Ti2Co2In in P4/mbm by SCAN → mean density of states in a window of roughly ±0.2 eV centred on EF 0.729 states/eV per atom
HfZrIr2Co2In2 in P-4m2, -1.6% biaxial strain in the (001) plane by HSE06 → mean density of states in a window of roughly ±0.2 eV centred on EF 0.249 states/eV per atom, spin polarisation in the vicinity of the Fermi level 86.38 %, largest on-site spin moment 1.620 μ_B
Cr8Al in C2/m by TM → mean density of states in a window of roughly ±0.2 eV centred on EF 0.723 states/eV per atom
HfWTi2Si4 in Pmm2, at 3 GPa by PBEsol → mean density of states in a window of roughly ±0.2 eV centred on EF 0.459 states/eV per atom
VW2Si6 in Immm, at 12 GPa by r²SCAN → mean density of states in a window of roughly ±0.2 eV centred on EF 0.271 states/eV per atom
hexagonal zirconium(II) oxide by MS0 → mean density of states in a window of roughly ±0.2 eV centred on EF 0.028 states/eV per atom
SrPdSb in P63/mmc by PBEsol+SOC → mean density of states in a window of roughly ±0.2 eV centred on EF 0.887 states/eV per atom
PtAgCuAl in Pmmm, +0.8% biaxial strain in the (001) plane by WC → mean density of states in a window of roughly ±0.2 eV centred on EF 0.368 states/eV per atom, mean carrier speed at the Fermi energy 7.154 10⁵ m/s
PtCo3Al4 in Im-3m by PBEsol → mean density of states in a window of roughly ±0.2 eV centred on EF 0.464 states/eV per atom, spin polarisation in the vicinity of the Fermi level 45.19 %, polycrystalline shear modulus in the Voigt-Reuss-Hill approximation 79.87 GPa, Hill Young's modulus EH 210.2 GPa, elastic stiffness coefficient c11 237.2 GPa, elastic stiffness coefficient c12 166.7 GPa
fluorite-type AuIn2, +0.75% uniaxial strain along [111] by LDA → mean density of states in a window of roughly ±0.2 eV centred on EF 0.344 states/eV per atom, mean carrier speed at the Fermi energy 11.63 10⁵ m/s
Cd2Sn2Se3Te in P4mm by PBEsol → mean density of states in a window of roughly ±0.2 eV centred on EF 0.152 states/eV per atom
CaVIrGe2 in I-4m2 by PBEsol → mean density of states in a window of roughly ±0.2 eV centred on EF 0.795 states/eV per atom, spin polarisation in the vicinity of the Fermi level 58.26 %, largest on-site spin moment 0.676 μ_B, MAE per atom (> 0 for easy axis) 0.082 meV/atom, Ku 0.749 MJ/m³, atomic orbital magnetic moment (most magnetic element) 0.030 μ_B
IrCu2Ni in I4/mmm by PBEsol → mean density of states in a window of roughly ±0.2 eV centred on EF 1.558 states/eV per atom, mean carrier speed at the Fermi energy 1.831 10⁵ m/s, spin polarisation in the vicinity of the Fermi level -33.99 %, largest on-site spin moment 0.376 μ_B
Ti3Mo5 in Cmmm by PBEsol → mean density of states in a window of roughly ±0.2 eV centred on EF 1.291 states/eV per atom
NiPd3Ge4 in Pm by SOGGA11 → mean density of states in a window of roughly ±0.2 eV centred on EF 0.300 states/eV per atom
Li8Ga in I4/mmm by LDA (VWN) (remark: doubtful) → mean density of states in a window of roughly ±0.2 eV centred on EF 0.403 states/eV per atom